{"compound": "Au1 Cu5", "space_group": "P-62m", "system": "(10-10)-oriented surface, thickness t = 3.9 Å", "method": "PET-MAD-S 1.6 (machine-learned potential)", "surface energy per unit area [J/m2]": 1.67}
{"compound": "Co3 Mn1 Ni6", "space_group": "P2_1/m", "method": "MEAM (force field)", "shear modulus (VRH average) [GPa]": 85.03, "VRH-averaged elastic modulus E [GPa]": 222.5, "maximum zone-centre vibrational frequency of the computational cell [cm-1]": 308.2, "Poisson's ratio (Hill)": 0.308, "longitudinal wave speed c_L in a polycrystal [km s⁻¹]": 5.933, "speed of sound (shear waves, polycrystal) [km s⁻¹]": 3.124}
{"compound": "ordered Mg0.25Cd0.75Te", "space_group": "Pm", "system": "In incorporated on the Cd sublattice (site 3 of 3), site fraction 1/12", "method": "DFT (r2SCAN)", "remark": "doubtful: the moment doesn't fit the electron count, so bands are partly filled on this k-mesh", "net spin magnetisation per cell [μ_B]": 0.750, "max. atomic spin moment m_s [μ_B]": 0.186}
{"compound": "As1 P2 Sb3 Sc6", "space_group": "C2/m", "system": "neutral O interstitial, periodic cell with 36 atoms", "method": "DFT (LDA)", "electronic DOS in a window of about ±0.4 eV centered on the Fermi energy [states/eV per atom]": 0.294}
{"compound": "Hf1 Ni1 Pt2 Si4", "space_group": "Pm", "system": "Pd incorporated on the Pt sublattice (9-fold site), site fraction 1/8", "method": "DFT-PBEsol", "substitution energy E_sub [eV]": 0.27}
{"compound": "Cd3ZnS3Se", "space_group": "Cm", "system": "(010) surface, 8.1 Å film", "method": "optB88-vdW", "CBM depth below vacuum [eV]": 4.38}
{"compound": "Cd2 O1 S1", "space_group": "I-42d", "system": "P incorporated on the S sublattice, 25% P-doped", "method": "WC", "net spin magnetisation per cell [μ_B]": 0.910, "max. atomic spin moment m_s [μ_B]": 0.433}
{"compound": "KLiS", "space_group": "P63/mmc", "system": "Cl substituting for S, 1 in 8", "method": "r2SCAN+D4", "remark": "doubtful", "net spin magnetisation per cell [μ_B]": 0.110, "max. atomic spin moment m_s [μ_B]": 0.004}
{"compound": "L12 PtNi3", "space_group": "Pm-3m", "system": "(311)-oriented surface, thickness t = 6.5 Å", "method": "PET-OMat-S (machine-learned potential)", "surface energy per unit area [J/m2]": 2.24}
{"compound": "Ti3Cu4Si4", "space_group": "Immm", "method": "DFT-PBEsol", "electronic DOS in a window of about ±0.4 eV centered on the Fermi energy [states/eV per atom]": 0.566}
{"compound": "RbC3O3 (rubidium rhodizonate)", "space_group": "C2/m", "system": "neutral O monovacancy (site 2 of 2), periodic cell with 28 atoms", "method": "DFT-PBEsol", "net spin magnetisation per cell [μ_B]": 2, "max. atomic spin moment m_s [μ_B]": 0.491, "median ħω of optical transitions [eV]": 1.923}
{"compound": "Cs1 Hg1 Na1 Te2", "space_group": "I-4m2", "system": "(100)-oriented surface, thickness t = 7.1 Å", "method": "GW (G0W0@r2SCAN)", "calculated VBM–CBM gap [eV]": 2.21}
{"compound": "ordered Cd0.125Zn0.875Te", "space_group": "P3m1", "system": "neutral Te monovacancy (site 8 of 8), 48-atom cell, chemical potentials of the pure elements", "method": "r2SCAN+D3(BJ)", "remark": "doubtful: it includes the strain energy of another functional's geometry", "energy of formation [eV]": 3.60}
{"compound": "ordered AlP0.25As0.75", "space_group": "I-42m", "system": "neutral Al on the As site (site 2 of 2), 64-atom cell, chemical potentials of the pure elements", "method": "DFT (LDA)", "remark": "doubtful: it includes the strain energy of another functional's geometry", "energy of formation [eV]": 3.96}
{"compound": "Au3Ag12In", "space_group": "P4/mmm", "system": "neutral Au vacancy (site 1 of 2), 32-atom cell", "method": "DFT (r2SCAN)", "electronic DOS in a window of about ±0.4 eV centered on the Fermi energy [states/eV per atom]": 0.277}
{"compound": "tetragonal SrTiO3", "space_group": "I4/mcm", "system": "Ru substituting for Ti, 1 in 8", "method": "DFT-PBEsol", "substitution energy E_sub [eV]": 6.78}
{"compound": "Au2 Cu2 In5 Ni6", "space_group": "P3m1", "system": "Fe incorporated on the Ni sublattice (site 2 of 6), site fraction 1/18", "method": "DFT-PBEsol", "substitution energy E_sub [eV]": 0.74}
{"compound": "Al3 Cu1 Mo1 Nb1", "space_group": "P6_3mc", "method": "revTPSS", "remark": "doubtful: it includes the strain energy of another functional's geometry", "mixing enthalpy with respect to P63/mmc Nb2CuAl3 and P63/mmc Mo2CuAl3 [meV per atom]": -15.12}
{"compound": "Ga2 Mn2 Si1", "system": "film, in (0001) orientation,, around 10 Å in thickness, indices relative to the ordered structure's axes, outermost Ga exchanged for In", "method": "DFT-PBEsol", "mean nearest-neighbour distance [Å]": 2.468, "separation of the outermost nuclei along the surface normal [Å]": 9.483, "nearest-neighbour separation between a substitutional atom and the host film [Å]": 2.807}
{"compound": "Ir1 Si3 Y1", "space_group": "I4mm", "system": "Ga incorporated on the Si sublattice (5-fold site), site fraction 1/15", "method": "DFT-PBEsol", "electronic DOS in a window of about ±0.4 eV centered on the Fermi energy [states/eV per atom]": 0.285}
{"compound": "R-niobium pentoxide", "system": "(010)-oriented surface, thickness t = 3.8 Å", "method": "HSE03", "CBM depth below vacuum [eV]": 3.58, "experiment": "Nb2O5 (phase not stated): electron affinity = 4.25 eV"}
{"compound": "Hf1 N5 V1 Zr3", "space_group": "I4mm", "method": "MACE-MPA-0 (machine-learned potential)", "remark": "not the ground state", "cell volume per atom [Å3/atom]": 11.6}
{"compound": "ordered CdS0.4Se0.6", "space_group": "C2", "system": "neutral S on the Se site (site 2 of 2), 40-atom cell, chemical potentials of the pure elements", "method": "MACE-MPA-0 (machine-learned potential)", "energy of formation [eV]": 0.01}
{"compound": "L12 VIr3", "system": "As incorporated on the Ir sublattice, 8.33% As-doped", "method": "DFT (r2SCAN)", "electronic DOS in a window of about ±0.4 eV centered on the Fermi energy [states/eV per atom]": 0.648, "spin polarization near E_F [%]": 46.64, "net spin magnetisation per cell [μ_B]": 2.073, "max. atomic spin moment m_s [μ_B]": 0.900}
{"compound": "Tl3AsSeS2", "space_group": "Cm", "method": "PET-OMAD-S (machine-learned potential)", "ΔE_f [eV per atom]": -0.28}
{"compound": "L10 AuCu", "space_group": "P4/mmm", "system": "Pt substituting for Au, 1 in 16", "method": "DFT-PBEsol", "substitution energy E_sub [eV]": -0.26}
{"compound": "half-Heusler MgPdSb", "system": "Sn incorporated on the Sb sublattice, 12.5% Sn-doped", "method": "DFT (r2SCAN)", "electronic DOS in a window of about ±0.4 eV centered on the Fermi energy [states/eV per atom]": 0.360}
{"compound": "La2Zr3Zn2", "space_group": "R3m", "system": "(11-20) surface, 12.7 Å film", "method": "r2SCAN+SOC", "WF [eV]": 3.38}
{"compound": "Ba1 P2 Pd2 Sr1", "space_group": "P-3m1", "system": "As incorporated on the P sublattice, site fraction 1/8", "method": "MS2", "remark": "doubtful: it includes the strain energy of another functional's geometry", "substitution energy E_sub [eV]": -0.07}
{"compound": "Mg3 Pt1 Si2 Y3", "space_group": "P-62m", "method": "DFT (r2SCAN)", "unit-cell parameter a [Å]": 7.232, "cell length c [Å]": 4.245, "density [g cm⁻³]": 5.103, "mean nearest-neighbour distance [Å]": 2.844, "closest atom–atom distance [Å]": 2.744}
{"compound": "Ag5 Au1 Y6", "space_group": "P2/m", "system": "La incorporated on the Y sublattice (14-fold site), site fraction 1/12", "method": "DFT (r2SCAN)", "unit-cell parameter a [Å]": 5.122, "b [Å]": 7.291, "cell length c [Å]": 8.123, "avg. dopant–NN distance (14 neighbors) [Å]": 3.417, "relative variation of the volume per atom [%]": 1.376}
{"compound": "Al1 Mg2 Zn2", "space_group": "P4/mbm", "method": "PET-OMAD-S (machine-learned potential)", "min. optical phonon freq. at Γ (imag. as negative) [cm-1]": 83.33}